Task: estimate the PBEsol on HSE06 geometries result for the Ti–Zn complex (TiAl–ZnAl) in aluminum nitride (AlN) (charge +1, spin 1/2, about Cs symmetry, nucleus: Al with 4 N at 1.87 to 1.90 Å, 1.9 Å from the atom with the most spin, mean of 2 alike) (remark: the isotropic part lacks core polarization).
Answer: a_iso(²⁷Al) -15.2 MHz and axial part b of the aluminum-27 hyperfine interaction (A∥ = A_iso + 2b) 0.49 MHz

Q: What does r2SCAN on HSE06 geometries give for the Hf–Hf complex (HfAl–HfAl) in α-aluminum oxide (charge 0, spin 1, about Ci symmetry, nucleus: Al with 6 O at 1.84 to 1.99 Å, 3.27 Å from the atom with the most spin, mean of 2 alike) (remark: the ground state is unsure; the isotropic part lacks core polarization)?
A: The a_iso(²⁷Al) is 13.0 MHz and the axial part b of the aluminum-27 hyperfine interaction (A∥ = A_iso + 2b) is 0.47 MHz.